Calculations on substitutional N on an O site near the amorphous HfO2/amorphous InGa3Zn2O8 interface (a-InGa3Zn2O8 side, 1.5 Å from interface 1, local coordination 2 Ga + 1 Hf) with HISS (remark: one site in one model; the glass itself may hold the carrier; a nearby site is lower; a lower state of another sort isn't counted; includes a wider rearrangement of the stack; not converged with the cell's size; an unsure charge correction; its depth differs with its charge; the same calculation in HSE06 missed its lab check) yield a (+4/+3) charge transition level above the VBM of amorphous InGa3Zn2O8 of 2.99 eV.